Computed values

1. MoSi2(110)/w-ZnO(0001)/MoSi2(110) heterostructure under short-circuit boundary conditions, film thickness 8 cation planes, MoSi2 (tetragonal) strained to the film lattice, sharp interfaces, monodomain: r2SCAN+rVV10 (remark: not checked against measurements) minimum principal strain of the electrode matched to the film (tensile positive) -5.6 %, maximum in-plane principal strain applied to the electrode to match the film (positive for tension) -5.3 %
2. MgO (#225), Sc-for-Mg substitution neighboring a Ti-for-Mg substitution, +1 charge state, total spin 1, close to C2v: r2SCAN on HSE06 geometries integrated spin density summed over all Mg sites 0.04 electrons, integrated spin density summed over all O sites 0.29 electrons, integrated spin density summed over all Sc sites 0.17 electrons, integrated spin density summed over all Ti sites 1.50 electrons
3. IrSi (Pnma), Rh migration by the vacancy mechanism, on Ir's site, paired with a vacancy of Ir, axes b < a < c: PBEsol on r2SCAN geometries (remark: not checked against measurements) impurity–vacancy binding energy (positive if attractive) 0.01 eV
4. reaction Ti(N(CH3)2)2Cl2* → Ti(CH3NCH2)(N(CH3)2)Cl2* + H* on Si-terminated C54-TiSi2(111) precovered with 13.9 H per nm², surface cell area 1.36 nm²: RPBE//rev-vdW-DF2 (remark: the surface itself rearranges; may include a further rebuilding of the surface) transition-state energy relative to the gas-phase reactant 1.98 eV
5. OH/H-terminated Si(100)-(2×1) (one of each per dimer, all OH on the same side of the dimer row), reaction O-H* + Si2Cl6 → O-Si(SiCl3)Cl2* + HCl (first ligand exchange; SiCl3 = trichlorosilyl), 1.18 nm² supercell: transition-state theory on r2SCAN+rVV10 (remark: this method missed its lab check on barriers; a higher saddle may lie on the way; a lower path may exist) log10 reaction rate (s⁻¹ per free site, from the gas, 1 Torr, 100 °C) 0.1, log10 reaction rate (s⁻¹ per free site, from the gas, 1 Torr, 200 °C) -0.1, log10 reaction rate (s⁻¹ per free site, from the gas, 1 Torr, 300 °C) -0.3, log10 reaction rate (s⁻¹ per free site, from the gas, 1 Torr, 400 °C) -0.3, log10 surface reaction rate constant (s⁻¹, from the adsorbed state, 100 °C) 5.3, log10 surface reaction rate constant (s⁻¹, from the adsorbed state, 200 °C) 6.7
6. wurtzite-type GaN with beryllium substituted on 4.17% and silicon on 4.17% of the cation sites, stress-free, Ga44Be2Si2N48 SQS supercell, one configuration: DFT (PBEsol) (remark: not checked against measurements) open-circuit longitudinal sound velocity along the c axis 8.12 km s⁻¹
7. CH3CH(CH3)OH(ads) → CH3CH(CH2)OH(ads) + H(ads) on Ru(0001) at a PhEt precoverage of 1.3 nm⁻², 1.59 nm² cell, PhEt: ethylbenzene: harmonic transition-state theory on r2SCAN+rVV10//rev-vdW-DF2 (remark: the same calculation in rev-vdW-DF2 missed its lab check on clean surfaces' barriers; any barrier to entering the layer is left out; may be too fast, as any rise to the separated fragments isn't counted) log10(sr) at 300 °C, with sr the reactive sticking coefficient without blocking by the layer -1.2
8. single Pd_Rh defect on a site 4.5 Å under the stepped (211) surface of Rh: r2SCAN+rVV10 on rescaled rev-vdW-DF2 geometries (remark: the same calculation in rev-vdW-DF2 missed its lab check on pure metals; the slab may have a lower magnetic state) E_sub (Pd replacing Rh, solid Pd and Rh as references) 0.32 eV
9. the reaction Al(CH3CH(CH2)CH3)2(iPr-amd)* → Al(CH3CH(CH2)CH3)2* + iPr-amd* on Al/Cu-terminated η2-CuAl(001) (axes b < c < a), iPr-amd: N,N'-diisopropylacetamidinate: optB88-vdW//rev-vdW-DF2 (remark: this method puts whole depositions too far uphill) energy of reaction with all species adsorbed separately -0.45 eV
10. monoclinic HfO2 (P21/c), Ba on Hf's site, charge -1, spin 1/2, about C1 symmetry, nucleus: O with 1 O at 2.04 Å and 4 Hf at 2.12 to 2.75 Å, with the most spin: DD-PBE0 on HSE06 geometries (remark: this charge is never the stable one) ¹⁷O A_iso -81.5 MHz, ¹⁷O anisotropic HFCC A_aniso (A∥ = A_iso + 2A_aniso) -85.5 MHz, quadrupolar coupling constant χ of oxygen-17 -7.44 MHz, local spin population from Voronoi analysis 0.519 electrons
11. indium zinc oxide (amorphous, 1 In per 5 Zn), O atom (bonded to 1 In and 2 Zn; to 1 In and 3 Zn without the defect; 2.26 Å from the defect) at an O vacancy holding one H (charge +1; as H on metal; the missing O was bonded to 1 In and 3 Zn; nearest metals Zn at 2.1 Å, Zn at 2.2 Å, Zn at 2.4 Å, In at 2.4 Å and Zn at 3.1 Å): r2SCAN meta-GGA (remark: not checked against measurements; a learned potential made the glass; without the cell's charged background, about 0.2 eV higher per unit of positive charge; with the core hole its sign may differ) O 1s binding energy shift in the initial-state approximation, relative to the O mean in the pristine film 0.01 eV, ΔEB(O 1s, initial state) with respect to the same site in the defect-free cell 0.05 eV
12. PtAl2 (Fm-3m), free-standing 1.67 nm thick (100) film, 11 atomic layers, both faces Al-terminated, 300 K, current along [001]: PBEsol + non-self-consistent spin-orbit coupling on rescaled r2SCAN geometries (remark: not checked against measurements) ballistic-limit G/W 14.7 G₀/nm, ballistic conductance per unit area 0.683 ×10¹⁵ S/m², area-normalized ballistic conductance relative to bulk 0.786, conductivity relative to bulk at the same constant relaxation time 0.657
13. CO2 adsorbed on bare GaAs(110), coverage 0.74 per nm², intact: r2SCAN+rVV10 q_ads (Bader, net) -0.05 e, vacuum-level change caused by the adsorbate -0.10 eV
14. zinc-blende InP (#216), Ge-for-P substitution, charge 0, spin 1/2, about C1 symmetry, nucleus: In with 3 P at 2.56 to 2.58 Å and 1 Ge at 2.58 Å, 2.58 Å from the atom with the most spin: DD-PBE0 on HSE06 geometries (remark: sensitive to the k-mesh) local spin population from Voronoi analysis 0.005 electrons
15. Si-terminated hexagonal MoSi2(10-11) with adsorbed MoBr: rev-vdW-DF2 d_min(Mo–Si), adsorbate Mo to surface Si 2.32 Å, shortest Mo_ads–Mo_surf distance 2.66 Å, Mo–Br bond length in the adsorbate 2.42 Å
16. rutile SnO2 (#136), C-for-O substitution, charge +3, spin 1/2, about C1 symmetry, nucleus: O with 3 Sn at 2.04 to 2.06 Å, 2.67 Å from the atom with the most spin: HSE06 hybrid DFT (remark: this charge is never the stable one; a lower, rearranged state exists) ¹⁷O A_iso -20.0 MHz, ¹⁷O anisotropic HFCC A_aniso (A∥ = A_iso + 2A_aniso) -8.48 MHz, quadrupolar coupling constant χ of oxygen-17 6.73 MHz, ηQ 0.15, local spin population from Voronoi analysis 0.050 electrons, s contribution to the site's PAW-sphere spin magnetisation 0.003 electrons
17. bixbyite In2O3 (#206), Os-for-In substitution, charge +1, spin 1, on the In site with 6 O at a mean 2.18 Å, about Ci symmetry, nucleus: O with 1 Os at 1.99 Å and 3 In at 2.22 to 2.29 Å, 1.99 Å from the atom with the most spin, mean of 2 alike: HSE06 hybrid DFT ¹⁷O A_iso -2.05 MHz, ¹⁷O anisotropic HFCC A_aniso (A∥ = A_iso + 2A_aniso) 4.23 MHz, quadrupolar coupling constant χ of oxygen-17 -2.89 MHz, ηQ 0.54, local spin population from Voronoi analysis 0.103 electrons, s contribution to the site's PAW-sphere spin magnetisation 0.001 electrons
18. gas-phase DEA channel Y(OAc)3 + e⁻ → Y(OAc)2⁻ + OAc: B2GP-PLYP-D3(BJ)//ωB97X-D3(BJ) (remark: not checked against measurements) thermochemical reaction threshold ΔE(0 K) 5.73 eV
19. a Si dangling bond (backed by two Si and one O) near the interface of HfO2/SiO2 on Si(001) (model 2), 0.5 Å into the Si from interface 1, the upper (001) face of Si against SiO2, total charge 0, reaction: Si• + HF → Si-F + H: LC-ωPBE (remark: one path at one site in one model; the released atom ends up bonded, not free; an end point may not be fully relaxed; the reactants have a lower arrangement; not checked against measurements) forward reaction barrier 1.28 eV, energy difference between final and initial states, E_f − Ei -2.15 eV
20. zinc-blende AlAs (#216), Cr-for-Al substitution, total magnetic moment 2 μB for q = +1 and 3 μB for q = 0: HISS (remark: may be a broken-symmetry spin state; from an extrapolated curve; such barriers missed their lab check, and real ones can be far lower) classical barrier for hole capture at charge state 0 (configuration-coordinate diagram) 0.03 eV
21. a free-standing (001) film of 10 cation layers cut from rutile (P42/mnm) GeO2, 2×2 cell, with 4 H2O taken up on each face per 78 Å² cell: r2SCAN+rVV10 (remark: not checked against measurements) deviation of the cation interplanar spacing d_1,2 from its bulk value (planes indexed from the surface, averaged over the two film surfaces) -9.7 %, deviation of the cation interplanar spacing d_2,3 from its bulk value (planes indexed from the surface, averaged over the two film surfaces) 5.4 %, deviation of the cation interplanar spacing d_3,4 from its bulk value (planes indexed from the surface, averaged over the two film surfaces) -2.9 %, deviation of the cation interplanar spacing d_4,5 from its bulk value (planes indexed from the surface, averaged over the two film surfaces) 2.0 %, deviation of the cation interplanar spacing d_5,6 from its bulk value (planes indexed from the surface, averaged over the two film surfaces) -1.6 %
22. gas-phase abstraction Co(Me-amd)2 + CH3 → Co(CH3NC(CH3)NCH2)(Me-amd) + CH4, Me-amd: N,N'-dimethylacetamidinate: r2SCAN-D4//ωB97X-D3(BJ) (remark: the same calculation in ωB97M-V missed its lab check on transition metals' reaction enthalpies; spin-contaminated) ΔH_rxn at 298 K -107.7 kJ mol⁻¹
23. amorphous ZrSiO4, reaction Si-O + H2 → Si-H + H-O of one molecule with one Si-O bond, at one 1.61 Å bond picked for a low transition state, with the attacked Si bonded to 4 O, and the leaving O to 1 Si and 1 Zr at an angle of 126° to the bond: r2SCAN+rVV10 (remark: a learned potential made the glass; the attacked bond doesn't fully break) zero-point vibrational energy correction to the reaction energy (isolated molecule and bare glass as reactants) 0.25 eV
24. amorphous In-Ga-Zn-O (In:Ga:Zn = 1:3:2), O atom (neighbours Zn at 1.87 Å (which has 4 O), Zn at 1.97 Å (4 O), In at 2.03 Å (5 O); 3.18 Å from the defect) at an O vacancy (charge +2; the missing O was bonded to 2 In and 2 Zn; nearest metals In at 2.0 Å, In at 2.2 Å, Zn at 2.7 Å, Zn at 3.2 Å and Zn at 3.7 Å), spectral broadening 1 eV, measured ZnO peak used as the energy calibration standard: LAK with a full core hole on r2SCAN geometries (remark: not checked against measurements; a learned potential made the glass) O K-edge XANES peak height (absolute cross section, peak 1 of 4) 0.93 Mb, cross section at the 2nd of 4 maxima in the O K-edge NEXAFS 0.80 Mb, O K-edge XANES peak cross-section (peak 3 of 4) 0.38 Mb, photoabsorption cross-section σ at O K-edge peak 4 of 4 0.40 Mb